Experimentally, NiO (Fm-3m) has an ordered moment of 1.8 μB (for Ni, antiferromagnetic). With sX-LDA, we obtain for NiO (space group Fm-3m) (remark: not the ground state) a largest local spin magnetic moment μ_spin of 1.801 Bohr magnetons.
Calculations on CdBi2Te2Se2 (space group C2) with DFT-LDA yield a bulk elastic modulus of 38 GPa.
Calculations on BaMg4Pb2Si (space group P4/mmm) with HSE06 hybrid DFT yield a computed VBM–CBM gap of 0.00 eV.
With r²SCAN+rVV10, we obtain for Zr6Ti4CuAg (space group I4/mmm) a V/N of 19.6 Å³ per atom.
Calculations on HfNbMo (space group Imma) with r²SCAN+SOC yield a V/N of 18.8 Å³ per atom.
Calculations on CdSeO4 (space group Pmn2_1) with DFT (PBEsol) yield a lowest optical phonon frequency at Γ (imaginary shown as negative) of 63.75 cm⁻¹, an orientation-averaged phonon thermal conductivity at room temperature of 1.565 W/(m·K) and a directionally averaged lattice thermal conductivity at room temperature without isotope scattering of 1.570 W/(m·K).
With r2SCAN meta-GGA, we obtain for Hg2Cd4TeSSe4 (space group Cm) a mass per unit volume of 6.231 g/cm3, an average nearest-neighbor distance of 2.633 Å, a cell parameter a of 22.64 Å, a unit cell dimension b of 4.374 Å, a c-axis length of 7.569 Å and a β (conventional cell) of 109.4 deg.
Calculations on Mg2HgZn5Se8 (space group P3m1) with SG4 yield a V/N of 24.0 Å³ per atom.
With DFT (PBEsol), we obtain for Nb2TaIr (space group P4_2/mmc) a lowest optical phonon frequency at Γ (imaginary shown as negative) of 95.63 cm⁻¹, a phonon-induced electrical resistivity parallel to the basal plane at room temperature of 35.01 μΩ cm, a c-axis ρ_e-ph at room temperature of 35.16 μΩ cm, an electron-phonon coupling strength λ of 0.517 and a mean free path l_e of conduction electrons at room temperature of 4.537 nm.
Calculations on CsNaHgF6 (space group P312) with HSE06 hybrid DFT yield a formation energy per atom of -1.66 eV atom⁻¹.
Calculations on Cd2HfO4 (space group C2/m) (ε_biax = +0.75% in the (001) plane) with DFT-LDA yield a strain energy per atom of 0.533 meV/atom and a mean in-plane normal stress in the tension-positive convention of 1.122 GPa.
With r²SCAN+rVV10, we obtain for MoPt2Ni (space group P4/mmm) a magnetic moment per atom of 0.50 μ_B/atom.